At the r²SCAN level, Ru2ZrSi in No. 225 shows a mean Bader basin volume (Ru) of 17.1 Å³, a mean Bader basin volume (Zr) of 11.5 Å³ and a mean Bader basin volume (Si) of 13.3 Å³.
According to r²SCAN+rVV10, Sr2Pt2Bi3 in No. 12 has an interband ε2 (0.5 eV) of 77, an interband ε2 (0.75 eV) of 40, an interband ε2 (1 eV) of 27, an interband ε2 (1.25 eV) of 23, an interband ε2 (1.5 eV) of 22 and an interband ε2 (2 eV) of 20.
At the r²SCAN level, Ba2Pt6AlSi in R-3m shows an interband ε2 (0.5 eV) of 57, an interband ε2 (0.75 eV) of 39, an interband ε2 (1 eV) of 22, an interband ε2 (1.25 eV) of 17, an interband ε2 (1.5 eV) of 18 and an interband ε2 (2 eV) of 17.
According to r²SCAN+rVV10, Ba5VN5 in C2/m has a log moment slope with log volume of 1.79 and a hydrostatic bulk modulus of 29.0 GPa.